Simulation summary

Sr2SI2 (C2/m, No. 12) by PET-OMAD-S+D3(BJ) (machine-learned potential) -> volume 34 Å³ per atom